Simulation summary

* Hf–Tl pair (neutral atoms, isolated), lowest electronic state found, head-on collision, by centre-of-mass energy: scalar-relativistic PBE0 (remark: not checked against measurements) minimum internuclear distance at a collision energy of 300 eV 1.018 Å, minimum internuclear distance at a collision energy of 1000 eV 0.776 Å, minimum internuclear distance at a collision energy of 3000 eV 0.587 Å